Calculated properties

According to DFT-PBEsol, Sc8Fe3RuPd4 in I4/mmm has a mixing energy relative to Sc₂RuPd and Sc₂FePd in the P4/mmm structure of 2.681 meV/atom.
According to SCAN, Sc₄FeRuPd₂ in P4/mmm (remark: doubtful: it includes the strain energy of another functional's geometry) has a mixing energy relative to Sc₂RuPd and Sc₂FePd in the P4/mmm structure of 4.513 meV/atom.